Simulation summary

| compound | space group | case | theory | remark | result |
|---|---|---|---|---|---|
| monoclinic HfO2(-111) hydroxylated to 2.3 bridged and 2.3 terminal OH groups/nm² | - | C atom (in C3H7Cl2Si; bonded to 3 H and C) of reacted Si(nPr)Cl3 (split into C3H7Cl2Si (on Hf and O) and Cl (on Hf)), θ = 0.76 nm⁻² | r2SCAN ΔSCF on r2SCAN+rVV10 geometries | not checked against measurements; other products may be lower | core-level C 1s binding-energy shift (relative to C bonded to 3 H and C in gaseous Si(nPr)Cl3) -1.30 eV; initial-state part of the C 1s shift (relative to C bonded to 3 H and C in gaseous Si(nPr)Cl3) -0.46 eV; final-state (screening) part of the C 1s shift (relative to C bonded to 3 H and C in gaseous Si(nPr)Cl3) -0.84 eV |
| SiO2 (amorphous, ordinary density, from bond switching) | - | one Ne atom, at the minimum-energy site of one simulation cell, centre 2.83 Å from the closest atom of the guest-free glass, closest contact Ne···O = 2.85 Å | r2SCAN+rVV10 | not checked against measurements; the glass is a bond-switching model | E(host + dissolved gas) − E(host) − E(free gas) -0.15 eV; zero-point energy correction to the solution energy 0.01 eV |
| anatase TiO2 with 1 Bi for Ti and 1 Ta for Ti in 8 formula units | - | lowest arrangement found, stress-free, space group P1, the ideal anatase cell's axes a ≤ b, single domain at 0 K and fixed strain | GGA-PBEsol | the same calculation in r2SCAN+rVV10 missed its lab check; the cell is polar, so this may be a frozen ferroelectric's response | lowest principal static k-value 25.9; intermediate principal value of the static permittivity tensor 50.5; static dielectric constant εs (largest principal component) 57.5 |
| amorphous Si3N4 with 4.3 NH2 and 4.3 NH per nm² | - | methoxytrimethylsilane adsorbed, 1.16 nm² cell | optB88-vdW//r2SCAN+rVV10 | not checked against measurements; one patch of a glass that a learned potential made; the slab has a lower form | molecular adsorption energy (negative if bound) -0.84 eV |
| added Ni atom in organosilicate glass (SiCOH), methyl-to-silicon ratio 2:3 | - | charge 0 e, most stable site in each amorphous cell, cell-averaged | r²SCAN | this method missed its lab check; the glass is a bond-switching model | shortest interatomic distance from Ni 1.64 Å |
| layer of CN adsorbed on the silicon-terminated (10-11) face of hexagonal-phase MoSi2 | - | slab cell with a surface area of 1.07 nm² | rev-vdW-DF2 | the surface itself rearranges; may be far too high, as forms that rebuild the surface were set aside | work function at a coverage of 14.1 per nm² 8.22 eV; Δq_Bader per adsorbate (mean, negative for electron gain) at 14.1 nm⁻² -1.32 e |
| reaction Ru(Me-amd)2(CO)2(g) + 5 CH3CH(CH3)OH(g) → Ru(s) + 5 CH3C(CH3)O(g) + 2 CH2CO(g) + 2 N2(g) + 6 CH4(g) | - | Me-amd: N,N'-dimethylacetamidinate | RPBE//rev-vdW-DF2 | this method missed its lab check, putting depositions too far uphill | reaction energy (electronic) -1.18 eV; thermodynamic driving force as ΔG of reaction at 200 °C, each gas at 1 bar -8.72 eV; thermodynamic driving force as ΔG of reaction at 300 °C, each gas at 1 bar -10.07 eV; thermodynamic driving force as ΔG of reaction at 400 °C, each gas at 1 bar -11.42 eV |
| bond scission NH3(a) → NH2(a) + H(a) on Mo(110) with an ethylbenzene adlayer of 1.1 molecules/nm² | - | 1.75 nm² cell, PhEt: ethylbenzene | r2SCAN+rVV10//rev-vdW-DF2 | the same calculation in rev-vdW-DF2 missed its lab check on clean surfaces' barriers; any barrier to entering the layer is left out | Ea,app (from the gas-phase reactant) -0.33 eV |
| gaseous As(SH)2 | - | name: bis(sulfanyl)arsenic | B2GP-PLYP-D3(BJ)//ωB97X-D3(BJ) | not checked against measurements | IE_v 7.47 eV; adiabatic IE 7.37 eV; EA_vert 0.94 eV; EA_adiab 1.70 eV; anion vertical electron detachment energy (VEDE) 1.98 eV |
| amorphous InGaZnO4 (cooled at 3 K/ps) | - | In atom (bonded to 5 O; 3.86 Å from the defect) at interstitial H (charge +1; as a hydroxyl; nearest metals Zn at 2.4 Å, Zn at 2.5 Å, In at 2.6 Å, In at 2.8 Å and Ga at 3.3 Å) | r²SCAN | not checked against measurements; a learned potential made the glass; without the cell's charged background, about 0.2 eV higher per unit of positive charge; with the core hole its sign may differ | initial-state ΔBE(In 1s) vs. the In mean in the defect-free film 0.18 eV; initial-state contribution to the In 1s binding energy shift, referenced to the same atom with no defect present 0.18 eV |
| interstitial H in amorphous In-Ga-Zn oxide (In:Ga:Zn = 1:3:2) | - | charge +1, as a hydroxyl whose O is bonded to Ga at 1.84 Å, In at 2.17 Å, with the next O 1.62 Å from H | r²SCAN | a learned potential made the glass; this method's wavenumbers just missed their lab check | harmonic O–H stretch wavenumber 3050 cm⁻¹; O–H distance 0.997 Å; q_Bader(H) 0.64 e |
| Si-terminated TiSi(210) (lattice constants b < c < a) with adsorbed SiCl2I2 | - | - | RPBE//rev-vdW-DF2 | the same calculation in rev-vdW-DF2 missed its lab check on binding energies; an adsorbate has partly split; some starts fell apart, so it may be short-lived | free energy of adsorption with harmonic vibrational contributions at 200 °C and 10 Pa 0.82 eV; free energy of adsorption with harmonic vibrational contributions at 300 °C and 10 Pa 1.08 eV; free energy of adsorption with harmonic vibrational contributions at 400 °C and 10 Pa 1.34 eV |
| clean TiN(100) | - | MoOCl4 adsorbed on a full inhibitor layer of butylphosphonic acid (bound by BuPO3H2 → PC4H10O3* + ½ H2; 5.6 per nm²), less one molecule per cell,, in-plane cell area 1.78 nm² | r2SCAN+rVV10 | not checked against measurements; the adsorbed precursor is ionized, so this holds only at about one per cell | molecular adsorption energy (negative if bound) -1.96 eV |
| reaction TaCl3Br(g) + e⁻ → TaCl3⁻(g) + Br(g) | - | - | B2GP-PLYP-D3(BJ)//ωB97X-D3(BJ) | not checked against measurements; a ground state's spin is unsure | 0 K thermochemical limit for the reaction 2.54 eV |
| an O vacancy with added NH near the interface of amorphous HfO2 on amorphous InGa3Zn2O8 | - | 0.2 Å into the amorphous HfO2 from interface 1 | HSE | one site in one model; includes a wider rearrangement of the stack; a lower structure may be missing; not checked against measurements | NH binding energy Eb (vs. free radical, EF at the a-InGa3Zn2O8 CBM, positive = bound) 2.66 eV |
| the gas-phase dissociative ionization e⁻ + SiI(NMe2)3 → Si(NMe2)3⁺ + I + 2 e⁻ | - | - | ωB97M-V//ωB97X-D3(BJ) | not checked against measurements | 0 K thermochemical limit for the reaction 8.39 eV |
| Cl⁻ formation from gaseous SF3Cl by electron-induced ion-pair dissociation, leaving SF3⁺ | - | - | ωB97M-V//ωB97X-D3(BJ) | not checked against measurements | 0 K thermochemical limit for the reaction 7.08 eV |
| the gas-phase reaction Si3H8 → SiH3SiSiH3 + H2 | - | - | r2SCAN-D4//PBE0-D3(BJ) | not checked against measurements | ΔHr(T = 298 K) 237.7 kJ/mol |
| indium phosphide | F-43m | N substituting for P at the (111) coherent twin boundary, rotation twin, q = 0 | PBEsol on rescaled r2SCAN geometries (VASP) | not checked against measurements | E_seg at the site nearest the fault plane, negative for binding -0.013 eV |
| Si(100)-(2×1) with one OH and one H on each dimer (OH all on the same side of the row) and adsorbed CF2 | - | coverage 0.85 per nm², reacted: CHF2 (with H from the surface, on O) | r2SCAN+rVV10 | not checked against measurements; other products may be lower | reactive chemisorption energy, gas-phase reference (negative = exothermic) -2.85 eV |
| gaseous MoCl(OH)⁺ | - | quartet, cation of: chloro(hydroxo)molybdenum | ωB97X-D3(BJ) | - | Hirshfeld atomic charge of Mo 0.99 e; Hirshfeld atomic charge of Cl -0.01 e; Hirshfeld charge of the hydroxo ligand 0.02 e; integrated spin density on the Mo atom (Hirshfeld partitioning) 2.90; integrated spin density on the Cl atom (Hirshfeld partitioning) 0.07; OH ligand Hirshfeld spin population 0.03 |
| bare (101) surface of anatase TiO2 | - | Cl atom (bonded to Mo) of intact adsorbed MoO2Cl2, θ = 0.86 nm⁻² | r2SCAN+rVV10 | partly dissociated, with a bond stretched by over 18% | Cl-Mo bond distance 2.26 Å; height along the surface normal, measured from the adsorbate-free slab's topmost heavy atom 3.1 Å |
| amorphous In-Ga mixed oxide with a molar In-to-Ga ratio of 1:5 | - | Ga atom (neighbours O at 1.85, 1.86, 1.87 and 1.88 Å; nearest metal Ga at 2.73 Å; 3.91 Å from the defect) at an O vacancy (charge +1; the missing O was bonded to 1 In and 2 Ga; nearest metals Ga at 1.5 Å, Ga at 2.5 Å, In at 2.6 Å, In at 3.4 Å and Ga at 3.6 Å) | LAK on r2SCAN geometries | not checked against measurements; a learned potential made the glass; the isotropic part lacks core polarization; this form is never the stable one in HSE06 | Fermi contact term of the ⁶⁹Ga nucleus 98.0 MHz; principal value of A(⁶⁹Ga) with the smallest magnitude 94.0 MHz; ⁶⁹Ga HFC tensor principal value of intermediate magnitude 95.0 MHz; principal value of A(⁶⁹Ga) with the largest magnitude 104 MHz |
| fluorine–chromium neutral-atom pair in isolation | - | state: lowest found, energy reference: free atoms | scalar-relativistic CCSD(T) | not checked against measurements | interaction energy ΔE_int at 0.45 Å 653.1 eV; interaction energy ΔE_int at 0.5 Å 463.4 eV; interaction energy ΔE_int at 0.6 Å 241.5 eV; interaction energy ΔE_int at 0.7 Å 133.9 eV; interaction energy ΔE_int at 0.8 Å 78.86 eV; interaction energy ΔE_int at 0.9 Å 47.91 eV |
| acid dissociation [PtCl3(OH)(H2O)2] ⇌ [PtCl3(OH)2(H2O)]⁻ + H⁺ in water | - | - | ωB97M-V/SMD//B3LYP-D4 with 12 explicit outer waters plus a DLPNO-CCSD(T) correction found without them | the same calculation in ωB97M-V/SMD missed its lab check; the method's mean absolute error on like measurements is 1.9 log units; a species may have a lower form | acidity constant pK_a at 25 °C 3.2 |
| magnesium–chlorine neutral-atom pair in isolation | - | state: lowest found, energy reference: free atoms | scalar-relativistic MP2 | not checked against measurements | interaction energy ΔE_int at 0.9 Å 81.02 eV; interaction energy ΔE_int at 1 Å 56.31 eV; interaction energy ΔE_int at 1.1 Å 39.36 eV; interaction energy ΔE_int at 1.2 Å 26.69 eV; interaction energy ΔE_int at 1.3 Å 17.07 eV; interaction energy ΔE_int at 1.4 Å 10.04 eV |
| rock salt GaN with Nd on 4.17% of the cation sites | - | stress-free, one quasi-random Ga46Nd2N48 cell | r²SCAN | the same calculation in HSE06 missed its lab check; 4f levels left out | calculated bandgap energy (counting any defect levels) 1.2 eV |
| dissociation of adsorbed CNH into adsorbed CN and H on the Al/Sc-terminated Al3Sc(111) surface | - | - | RPBE//rev-vdW-DF2 | - | transition-state energy relative to the adsorbed reactant 0.68 eV |
| filled β-Mn-type Mo3Re2C | - | r2SCAN lattice parameters and atomic positions | LAK | - | G/A (ballistic) across (001) 0.404 ×10¹⁵ S/m²; G/A (ballistic) across (110) 0.379 ×10¹⁵ S/m²; G/A (ballistic) across (111) 0.381 ×10¹⁵ S/m² |
| gaseous ZrMeCl⁻ | - | doublet, anion of: chloro(methyl)zirconium | ωB97M-V//ωB97X-D3(BJ) | - | electronic energy difference E(quartet) − E(doublet) 0.39 eV |
| gaseous GeMe3(NEtMe) | - | name: (ethylmethylamino)trimethylgermane | ωB97M-V//ωB97X-D3(BJ) | - | positive-ion energy change on relaxing from the neutral's geometry -0.53 eV |
| cleavage of hydrogen from surface-bound AlH(CH3)Cl, with Al(CH3)Cl and H both staying adsorbed, on RuAl(100) terminated by aluminum | - | - | rev-vdW-DF2 | - | TS Al···H distance (bond cleavage) 3.64 Å; magnitude of the imaginary vibrational wavenumber at the saddle point, slab kept rigid 266 cm⁻¹; total net Bader charge of the adsorbed species in the TS geometry -0.46 e; zero-point energy correction to the forward activation energy -0.09 eV |